First-principles data

Within MACE-MPA-0 (machine-learned potential), neutral germanium on the zinc site (Ge_Zn) in ordered Zn2Ge0.5Si0.5O4 [I-4] (28-atom cell, from the pure elements) is found to have a defect formation energy of 1.8 eV.
Within DFT (PBE), a neutral vacant selenium site (Va_Se) in Na2SeO [P4/mmm] (32-atom cell, from the pure elements) is found to have a defect formation energy of 0.1 eV.
Neutral germanium on the tantalum site (Ge_Ta) in A15 Ta3Ge (32-atom cell, Ta-rich) was studied in DFT (PBE), where its defect formation energy equals 0.7 eV.
Neutral carbon on the silicon site (C_Si) (next to 4 Ge) in Si4CGe3 [Amm2] (32-atom cell, from the pure elements) was studied in DFT (PBEsol), where its defect formation energy equals 1.0 eV.
A neutral vacant oxygen site (Va_O) (site 5 of 5) in ordered KTa0.5Nb0.5O3 [Pm] (30-atom cell, from the pure elements) was studied in DFT (PBE) (remark: doubtful: it includes the strain energy of another functional's geometry), where its defect formation energy equals 5.6 eV.
A neutral vacant hafnium site (Va_Hf) (site 3 of 3) in Hf5CN4 [R-3m] (30-atom cell, from the pure elements) was studied in PET-OMat-S (machine-learned potential), where its defect formation energy equals 2.0 eV.
Within optB88-vdW, a neutral vacant thallium site (Va_Tl) in rock-salt TlCl (32-atom cell, Tl-rich) (remark: doubtful: it includes the strain energy of another functional's geometry) is found to have a defect formation energy of 2.3 eV.
Within r2SCAN+rVV10, a neutral vacant tin site (Va_Sn) in ordered Sn0.5Ge0.5SSe [C2/m] (36-atom cell, from the pure elements) (remark: doubtful: it includes the strain energy of another functional's geometry) is found to have a defect formation energy of 3.8 eV.